## SrCu3Ru4O12 (space group Im-3), (411) surface
r²SCAN results
surface energy per unit area: 1.53 J/m^2

## LiAcBi (space group P-6m2), (10-10) surface
GGA-PBEsol results
surface energy per unit area: 0.71 J/m^2

## hexagonal Cd2Na (space group P6/mmm), (10-12) slab
GGA-PBEsol results
surface energy per unit area: 0.45 J/m^2

## tetragonal AlNaTe2 (space group I4/mcm), (110) slab
r2SCAN+rVV10 results
remark: may be polar
surface energy per unit area: 0.79 J/m^2